Simulation summary

r2SCAN+rVV10 gives the (0001) surface of KNa3Li2Sb2 (R-3m) (remark: may be polar) a surface energy of 0.54 J m⁻².
DFT (r2SCAN) gives hexagonal GdInO3(10-10) surface a surface energy of 1.18 J m⁻².
DFT (r2SCAN) predicts that a (211)-oriented surface of cadmium tantalum oxide (Cd2Ta2O7) (#227) has a surface energy of 1.80 J m⁻².
r2SCAN+rVV10 gives a (10-1)-oriented surface of strontium calcium hafnium oxide (SrCaHf2O6) (#11) a surface energy of 1.55 J m⁻².
DFT (r2SCAN) predicts that Zn19Sn(CN2)20(1-10) surface (#1) has a surface energy of 0.36 J m⁻².
DFT (r2SCAN) gives Ca3Al2Si3O12(110) surface (#230) (remark: may be polar) a surface energy of 2.28 J m⁻².
r2SCAN+rVV10 predicts that CsRbCd2BrCl5(001) surface (#26) has a surface energy of 0.33 J m⁻².
DFT (r2SCAN) gives a (0001)-oriented surface of sodium aluminum silicide (NaAlSi) (#194) a surface energy of 0.42 J m⁻².